Calculated properties

When Ag<sub>3</sub>CuCl<sub>4</sub> in No. 121 is calculated with r²SCAN+SOC, the spin-splitting energy ΔE (VB) is 0.00 meV, the conduction-electron spin splitting is 0.00 meV and the CB spin-splitting coefficient α is 0.07 eV Å.
When SrSn<sub>2</sub>S<sub>4</sub> in No. 62 is calculated with r²SCAN+SOC, the spin-splitting energy ΔE (VB) is 0.00 meV, the valence-band linear Rashba/Dresselhaus spin-splitting coefficient is 0.00 eV Å, the conduction-electron spin splitting is 0.00 meV and the CB spin-splitting coefficient α is 0.00 eV Å.
When LiYMo<sub>2</sub>O<sub>8</sub> in No. 82 is calculated with r²SCAN+SOC, the spin-splitting energy ΔE (VB) is 0.00 meV and the conduction-electron spin splitting is 0.00 meV.
We ran r²SCAN+SOC on AgIO<sub>2</sub>F<sub>2</sub> in No. 63 and found that its spin-splitting energy ΔE (VB) is 0.00 meV, its valence-band linear Rashba/Dresselhaus spin-splitting coefficient is 0.00 eV Å, its conduction-electron spin splitting is 0.00 meV and its CB spin-splitting coefficient α is 0.00 eV Å.
We ran r²SCAN+SOC on Sr3H5At in Cmcm and found that its spin-splitting energy ΔE (VB) is 0.00 meV, its valence-band linear Rashba/Dresselhaus spin-splitting coefficient is 0.00 eV Å, its conduction-electron spin splitting is 0.00 meV and its CB spin-splitting coefficient α is 0.00 eV Å.
We ran r²SCAN+SOC on Cs<sub>2</sub>RbSn<sub>2</sub>F<sub>7</sub> in No. 12 and found that its spin-splitting energy ΔE (VB) is 0.00 meV, its valence-band linear Rashba/Dresselhaus spin-splitting coefficient is 0.00 eV Å, its conduction-electron spin splitting is 0.00 meV and its CB spin-splitting coefficient α is 0.00 eV Å.
We ran r²SCAN+SOC on PdSiTe<sub>3</sub> in No. 12 and found that its spin-splitting energy ΔE (VB) is 0.00 meV, its valence-band linear Rashba/Dresselhaus spin-splitting coefficient is 0.00 eV Å, its conduction-electron spin splitting is 0.00 meV and its CB spin-splitting coefficient α is 0.00 eV Å.
When TlLaP<sub>2</sub>S<sub>6</sub> in No. 14 is calculated with r²SCAN+SOC, the spin-splitting energy ΔE (VB) is 0.00 meV, the valence-band linear Rashba/Dresselhaus spin-splitting coefficient is 0.00 eV Å, the conduction-electron spin splitting is 0.00 meV and the CB spin-splitting coefficient α is 0.00 eV Å.
We ran r²SCAN+SOC on KCu<sub>2</sub>VS<sub>4</sub> in No. 40 and found that its spin-splitting energy ΔE (VB) is 0.00 meV, its valence-band linear Rashba/Dresselhaus spin-splitting coefficient is 0.06 eV Å and its conduction-electron spin splitting is 3 meV.
We ran r²SCAN+SOC on NaSr<sub>3</sub>NbO<sub>6</sub> in No. 167 and found that its spin-splitting energy ΔE (VB) is 0.00 meV, its valence-band linear Rashba/Dresselhaus spin-splitting coefficient is 0.00 eV Å, its conduction-electron spin splitting is 0.00 meV and its CB spin-splitting coefficient α is 0.00 eV Å.
We ran r²SCAN+SOC on NaCuCl<sub>2</sub> in No. 62 and found that its spin-splitting energy ΔE (VB) is 0.00 meV, its valence-band linear Rashba/Dresselhaus spin-splitting coefficient is 0.00 eV Å, its conduction-electron spin splitting is 0.00 meV and its CB spin-splitting coefficient α is 0.00 eV Å.
We ran r²SCAN+SOC on Li<sub>2</sub>BaGeSeS<sub>3</sub> in No. 8 and found that its spin-splitting energy ΔE (VB) is 0.00 meV, its valence-band linear Rashba/Dresselhaus spin-splitting coefficient is 0.13 eV Å and its conduction-electron spin splitting is 0.00 meV.
When CsAcGeS<sub>4</sub> in No. 11 is calculated with r²SCAN+SOC, the spin-splitting energy ΔE (VB) is 0.00 meV, the valence-band linear Rashba/Dresselhaus spin-splitting coefficient is 0.00 eV Å, the conduction-electron spin splitting is 0.00 meV and the CB spin-splitting coefficient α is 0.00 eV Å.
We ran r²SCAN+SOC on YHBr<sub>2</sub> in No. 160 and found that its spin-splitting energy ΔE (VB) is 0.00 meV and its conduction-electron spin splitting is 1 meV.
When C<sub>9</sub>H<sub>16</sub>N<sub>2</sub>O<sub>6</sub> in No. 9 is calculated with r²SCAN+SOC, the spin-splitting energy ΔE (VB) is 2 meV and the conduction-electron spin splitting is 0.00 meV.
We ran r²SCAN+SOC on C<sub>15</sub>H<sub>13</sub>Br<sub>2</sub>ClN<sub>2</sub>O<sub>3</sub> in No. 2 and found that its spin-splitting energy ΔE (VB) is 0.00 meV, its valence-band linear Rashba/Dresselhaus spin-splitting coefficient is 0.00 eV Å, its conduction-electron spin splitting is 0.00 meV and its CB spin-splitting coefficient α is 0.00 eV Å.
We ran r²SCAN+SOC on AuGaO<sub>2</sub> in No. 194 and found that its spin-splitting energy ΔE (VB) is 0.00 meV, its valence-band linear Rashba/Dresselhaus spin-splitting coefficient is 0.00 eV Å, its conduction-electron spin splitting is 0.00 meV and its CB spin-splitting coefficient α is 0.00 eV Å.
When GaAtBr in P1 is calculated with r²SCAN+SOC, the spin-splitting energy ΔE (VB) is 200 meV and the conduction-electron spin splitting is 210 meV.
We ran r²SCAN+SOC on ordered KCd<sub>0.5</sub>Zn<sub>0.5</sub>F<sub>3</sub> in No. 225 and found that its spin-splitting energy ΔE (VB) is 0.00 meV, its valence-band linear Rashba/Dresselhaus spin-splitting coefficient is 0.00 eV Å, its conduction-electron spin splitting is 0.00 meV and its CB spin-splitting coefficient α is 0.00 eV Å.
When Pb2ZrTiO6 in Pm is calculated with r²SCAN+SOC, the spin-splitting energy ΔE (VB) is 13 meV, the valence-band linear Rashba/Dresselhaus spin-splitting coefficient is 0.41 eV Å, the conduction-electron spin splitting is 11 meV and the CB spin-splitting coefficient α is 0.35 eV Å.
We ran r²SCAN+SOC on Cu2HfSeS2 in C2/m and found that its spin-splitting energy ΔE (VB) is 0.00 meV, its valence-band linear Rashba/Dresselhaus spin-splitting coefficient is 0.00 eV Å, its conduction-electron spin splitting is 0.00 meV and its CB spin-splitting coefficient α is 0.00 eV Å.
When K2Li14Zr3O14 in Immm is calculated with r²SCAN+SOC, the spin-splitting energy ΔE (VB) is 0.00 meV, the valence-band linear Rashba/Dresselhaus spin-splitting coefficient is 0.00 eV Å, the conduction-electron spin splitting is 0.00 meV and the CB spin-splitting coefficient α is 0.00 eV Å.
We ran r²SCAN+SOC on K2HgBr2F2 in I4/mmm and found that its spin-splitting energy ΔE (VB) is 0.00 meV, its valence-band linear Rashba/Dresselhaus spin-splitting coefficient is 0.00 eV Å, its conduction-electron spin splitting is 0.00 meV and its CB spin-splitting coefficient α is 0.00 eV Å.
When Rb5IBr4 in Immm is calculated with r²SCAN+SOC, the spin-splitting energy ΔE (VB) is 0.00 meV, the valence-band linear Rashba/Dresselhaus spin-splitting coefficient is 0.00 eV Å, the conduction-electron spin splitting is 0.00 meV and the CB spin-splitting coefficient α is 0.00 eV Å.
When BaSr(CN<sub>2</sub>)I<sub>2</sub> in No. 8 is calculated with r²SCAN+SOC, the spin-splitting energy ΔE (VB) is 0.00 meV and the conduction-electron spin splitting is 0.00 meV.
When C<sub>7</sub>H<sub>10</sub>I<sub>2</sub>N<sub>2</sub>OSe in No. 2 is calculated with r²SCAN+SOC, the spin-splitting energy ΔE (VB) is 0.00 meV, the valence-band linear Rashba/Dresselhaus spin-splitting coefficient is 0.00 eV Å, the conduction-electron spin splitting is 0.00 meV and the CB spin-splitting coefficient α is 0.00 eV Å.
When Na<sub>2</sub>ZnSbH in No. 11 is calculated with r²SCAN+SOC, the spin-splitting energy ΔE (VB) is 0.00 meV, the valence-band linear Rashba/Dresselhaus spin-splitting coefficient is 0.00 eV Å, the conduction-electron spin splitting is 0.00 meV and the CB spin-splitting coefficient α is 0.00 eV Å.
When RbSrInCl6 in P-31c is calculated with r²SCAN+SOC, the spin-splitting energy ΔE (VB) is 0.00 meV, the valence-band linear Rashba/Dresselhaus spin-splitting coefficient is 0.00 eV Å, the conduction-electron spin splitting is 0.00 meV and the CB spin-splitting coefficient α is 0.00 eV Å.
We ran r²SCAN+SOC on C<sub>15</sub>H<sub>22</sub>O in No. 4 and found that its spin-splitting energy ΔE (VB) is 0.00 meV and its conduction-electron spin splitting is 0.00 meV.
We ran r²SCAN+SOC on B<sub>2</sub>O<sub>3</sub> in No. 19 and found that its spin-splitting energy ΔE (VB) is 0.00 meV and its conduction-electron spin splitting is 0.00 meV.
When PdPTe in No. 60 is calculated with r²SCAN+SOC, the spin-splitting energy ΔE (VB) is 0.00 meV, the valence-band linear Rashba/Dresselhaus spin-splitting coefficient is 0.00 eV Å, the conduction-electron spin splitting is 0.00 meV and the CB spin-splitting coefficient α is 0.00 eV Å.
When PbYbBr<sub>4</sub> in No. 10 is calculated with r²SCAN+SOC, the spin-splitting energy ΔE (VB) is 0.00 meV, the valence-band linear Rashba/Dresselhaus spin-splitting coefficient is 0.00 eV Å, the conduction-electron spin splitting is 0.00 meV and the CB spin-splitting coefficient α is 0.00 eV Å.